First-principles data

We ran DFT-r2SCAN on Ge substituting for Bi (site 1 of 2) in Bi4V2O11 [P-1] (1 in 8) and found that its total spin moment m_s of the cell is 1 Bohr magnetons and its maximum site-projected spin moment is 0.670 Bohr magnetons.

When a substitutional silver impurity at the zinc site (Ag_Zn) in wurtzite zinc sulphide (1 in 18) is calculated with HSE12s (remark: doubtful), the total spin moment m_s of the cell is 1 Bohr magnetons.

We ran DD-RSH-CAM on neutral aluminum on the arsenic site (Al_As) in AlGa3As2Sb2 [#35] (32-atom cell) and found that its total spin moment m_s of the cell is 0.000 Bohr magnetons and its maximum site-projected spin moment is 0.006 Bohr magnetons.

When a substitutional silver impurity at the zinc site (Ag_Zn) (site 2 of 3) in ordered Mg0.5Zn0.5O [#25] (1 in 8) is calculated with DFT (LDA), the total spin moment m_s of the cell is 0.998 Bohr magnetons and the maximum site-projected spin moment is 0.283 Bohr magnetons.